Calculated properties

| Formula | Symmetry | System | Theory | Remark | Result |
|---|---|---|---|---|---|
| gaseous CH3OSi(CH3)OSi(CH3)2OCH3 | - | - | ωB97M-V//ωB97X-D3(BJ) | not checked against measurements | adiabatic IP (cation undergoes rearrangement) 4.62 eV |
| elementary step CoH(PF3)* → Co(PF3)* + H* at the Co/Si-terminated (100) surface of CoSi | - | - | RPBE//rev-vdW-DF2 | this method puts whole depositions too far uphill | reaction energy with each species adsorbed separately 0.45 eV |
| amorphous phase of In-Ga-Zn-O with 10:1:1 cation stoichiometry | - | O atom (bonded to 2 In and 2 Zn at 1.89 to 2.23 Å), pristine, quenched model 3 | r²SCAN with semicore states | such values missed their lab check; a learned potential made the glass | C_Q (e²qQ/h) of ¹⁷O -1.13 MHz |
| gaseous SiH3(vinyl)⁺ | - | doublet, cation of: vinylsilane | ωB97X-D3(BJ) | - | largest ∠H–Si–H 116 deg |
| gas-phase dissociative ionization e⁻ + TiCl(OMe) → TiCl + OCH3⁺ (rearranged) + 2 e⁻ | - | - | PBE0-D3(BJ)//ωB97X-D3(BJ) | not checked against measurements | reaction threshold energy from thermochemistry at 0 K 11.99 eV |
| R3m InGaZnO4 with 25% of the Ga atoms replaced by Sb (3.1×10²¹ cm⁻³) | - | periodically doped crystal, Ga and Zn segregated by layer, neutral dopants, cell held at the pristine r2SCAN size and shape, no spin-orbit interaction | r²SCAN | not checked against measurements | mean energy of the Sb p level in the conduction band (above the valence band edge) 4.68 eV; bottom of the Sb p level in the conduction band (above the valence band edge) 3.92 eV; top of the Sb p level in the conduction band (above the valence band edge) 5.25 eV; filling of the Sb p level in the conduction band 0.0 %; share on Sb of the Sb p level in the conduction band 39 % |
| single Ru atom on freestanding monolayer 1H-WSe2 with one W and its six coordinating Se atoms removed | - | - | rev-vdW-DF2 on r²SCAN+rVV10 geometries | the same calculation in r2SCAN+rVV10 missed its lab check; the empty opening is metastable | binding energy at the most stable site, relative to the free atom (positive = bound) 7.02 eV; ΔE at the most stable site, relative to an adatom on the defect-free sheet -4.51 eV |
| bixbyite In2O3 | - | nickel replacing indium, charge -1, spin 1, on the In site with 6 O at a mean 2.18 Å, about S6 symmetry, nucleus: In with 6 O at 2.15 to 2.23 Å, 3.3 Å from the atom with the most spin, mean of 6 alike | DD-PBE0 on HSE06 geometries | - | ¹¹⁵In nuclear quadrupole coupling constant -99.6 MHz; spin density integrated over the atom's Voronoi cell 0.000 electrons |
| gas-phase reaction SnH3Et → SnH2Et + H | - | - | a collision-limit estimate on CCSD(T)//PBE0-D3(BJ) | not checked against measurements | upper limit of log10 k∞ (k∞ in s⁻¹) at 200 °C -18.5; upper limit of log10 k∞ (k∞ in s⁻¹) at 300 °C -12.4; upper limit of log10 k∞ (k∞ in s⁻¹) at 400 °C -8.0 |
| monoclinic HfO2 | - | aluminum replacing hafnium | r²SCAN with HSE06 band edges | this method missed its lab check | most positive stable charge 1 e; lowest stable charge state q -1 e |
| H3PO4-mediated Si–N bond cleavage in the Si(NHSiH3)2F-NHSiH3 cluster model of SiN_x in water | - | extra explicit waters: 3, etchant: 1 M, mechanism: associative | PBE0-D3(BJ)/SMD//B3LYP-D4 | this method missed its lab check | Gibbs free energy of association of the separated reactants into the reactant complex at 25 °C 22.5 kJ/mol; ΔG‡(TS1) vs. separated reactants (Si–O formation, 25 °C) 40.4 kJ/mol; Gibbs free energy of the first intermediate (adduct) relative to the separated reactants at 25 °C 29.6 kJ/mol; Gibbs energy ΔG of transition state 2 (transfer of hydrogen) relative to the infinitely separated reactants at 25 °C 35.1 kJ/mol; second-intermediate free energy referenced to the free reactants (adduct, 25 °C) 6.9 kJ/mol; Gibbs free energy of the third intermediate (adduct) relative to the separated reactants at 25 °C -2.5 kJ/mol |
| capture of a free electron by vapor-phase WCl5(AsH3) with dissociation to WCl5⁻ + AsH3 | - | - | ωB97M-V//ωB97X-D3(BJ) | not checked against measurements; far from the other functionals | reaction threshold energy from thermochemistry at 0 K -3.10 eV |
| thermal ALD of CuAl2 on Al-terminated θ-CuAl2(001) from Cu(hfac)2, then Al(CH3)2Cl, then H2 | - | doses: 10 Pa for 2 s then 100 Pa for 10 s then 100 Pa for 10 s, with 5 s purges, hfac: hexafluoroacetylacetonate | a mean-field microkinetic model on rev-vdW-DF2 (worse than guessing on published processes) | this model missed its lab check; the precursor already loosens a ligand as it lands; the model has no sink for the precursor's carbon, so any that stays limits growth; saturation is unsure, as dense layers rebuild the surface; growth, off the film's composition, with solid Al2O3 favoured; the co-reactant alone keeps depositing its own metal | net Al loading per cycle at T = 400 °C 12 atoms/nm²; net Cu loading per cycle at T = 400 °C 0.98 atoms/nm² |
| amorphous phase of In-Ga-Zn-O with 1:1:2 cation stoichiometry | - | Zn atom (bonded to 4 O; 3.47 Å from the defect) at an O vacancy holding one H (charge +1; as H on metal; the missing O was bonded to 1 In and 3 Zn; nearest metals Zn at 1.8 Å, In at 2.1 Å, Zn at 2.3 Å, Zn at 2.5 Å and Zn at 3.6 Å) | r²SCAN | not checked against measurements; a learned potential made the glass; without the cell's charged background, about 0.2 eV higher per unit of positive charge; with the core hole its sign may differ | Zn 1s binding energy shift without final-state effects, relative to the Zn average in the defect-free film -0.09 eV; Zn 1s binding energy shift in the initial-state approximation, relative to the same atom without the defect 0.10 eV |
| interstitial O in amorphous InGaZnO4 | - | at a site where it rests at charge 0 as a peroxide ion, with O bonded to Ga at 1.94 Å, Ga at 2.32 Å, and O bonded to Ga at 1.89 Å, Zn at 2.27 Å, Zn at 2.36 Å | HSE06 | a learned potential made the glass; not checked against measurements, and a related check on crystals missed; a single hole may be bound too weakly; one site in one model | transition level ε(0/-) measured down from the CBM 0.55 eV; transition level ε(-/2-) measured down from the CBM 1.68 eV; transition level ε(0/-) measured from the VBM 2.02 eV; transition level ε(-/2-) measured from the VBM 0.90 eV |
| the reaction CHCCHCO* → CHCCHC* + O* on Rh(111) | - | - | harmonic transition-state theory on rev-vdW-DF2 | this method missed its lab check on barriers | log10 kf(200 °C) in s⁻¹ -4.5; log10 kf(300 °C) in s⁻¹ -1.5; log10 kf(400 °C) in s⁻¹ 0.7; log10(k_rev/s⁻¹) at 300 °C, per site at unit coverages -0.3; base-10 logarithm of the reactive sticking coefficient at 300 °C 0.0 |
| the gas-phase dissociative electron attachment e⁻ + B(OEt)2 → B(OEt) + OEt⁻ | - | - | B2GP-PLYP-D3(BJ)//ωB97X-D3(BJ) | not checked against measurements | reaction threshold energy from thermochemistry at 0 K 2.04 eV |
| amorphous In-Zn oxide (In:Zn = 1:1) | - | O atom (bonded to 2 In and 2 Zn; 3.95 Å from the defect) at an O vacancy holding two H (charge +2; as one H on metal and a hydroxyl; the missing O was bonded to 2 In and 1 Zn; nearest metals Zn at 1.9 Å, In at 2.0 Å, In at 2.3 Å, In at 3.2 Å and In at 3.4 Å) | HSE06 on r²SCAN geometries | such values missed their lab check; a learned potential made the glass | C_Q (e²qQ/h) of ¹⁷O 2.79 MHz |
| amorphous In-Zn-O with In:Zn = 5:1 | - | O atom (neighbours In at 2.10 Å (which has 5 O), In at 2.12 Å (5 O), In at 2.15 Å (6 O); 2.96 Å from the defect) at an O vacancy (charge +1; the missing O was bonded to 3 In; nearest metals In at 1.9 Å, In at 2.0 Å, In at 2.1 Å, In at 3.5 Å and In at 3.8 Å) | r²SCAN | a learned potential made the glass; it may ionize in a larger cell; this form is never the stable one in HSE06 | s-orbital spin population in the atom's PAW sphere 0.004 electrons; p component of the local spin magnetization in the PAW sphere 0.042 electrons |
| wurtzite AlN | P63mc | P on Al's site, charge +1, spin 1/2, about Cs symmetry, nucleus: P with 4 N at 1.75 to 1.84 Å, part of the defect and with the most spin | HSE06 | this charge is never the stable one; the isotropic part lacks core polarization | A_iso(³¹P) 1042 MHz; axial hyperfine parameter b of phosphorus-31 (with A∥ = a + 2b) 112 MHz |
| amorphous SiO2 with 4.1 OH per nm² | - | tetrakis(dimethylamido)hafnium adsorbed on a full inhibitor layer of butyl(dimethylamino)dimethylsilane (bound by SiMe2(nBu)(NMe2) + H* → SiC6H15* + C2H7N; 2.1 per nm²), less one molecule per cell,, 1.45 nm² cell, gas at 10 Pa | transition-state theory on ωB97M-V//r²SCAN+rVV10 | not checked against measurements; one patch of a glass that a learned potential made; the slab has a lower form; with estimated vibrations | common logarithm of the fraction of sites occupied by the intact molecule at equilibrium at 250 °C, disregarding reactions -5.0 |
| ZnO | P63mc | (10-10) inversion domain boundary with the IDB* structure, n = 10×10²⁰ cm⁻³ | r²SCAN | - | expansion normal to the fault plane 0.063 angstrom |
| pristine Ru(0001) | - | reaction C7H5O* + H2O → benzaldehyde + OH* at a full inhibitor layer of benzaldehyde (bound by benzaldehyde → C7H5O* + ½ H2; 2.5 per nm²), 1.57 nm² supercell | r²SCAN+rVV10 | this method missed its lab check on layers' densities and losses | energy of the transition state with respect to the separated reactants 0.54 eV; ΔE_rxn (separated reactants → adsorbed products) -1.08 eV; E(separated products) − E(separated reactants) 2.72 eV; desorption energy of the gaseous by-product 3.80 eV |
| HF2⁻-induced splitting of Si(OH)3-OSiH3 (SiO2 model cluster) at its Si–O bond under aqueous conditions | - | extra explicit waters: 2, etchant: 1 M, mechanism: associative | B3LYP-D4/C-PCM | this method missed its lab check | Gibbs free energy increase at 25 °C between the two points that define the ωB97M-V barrier 53.3 kJ/mol |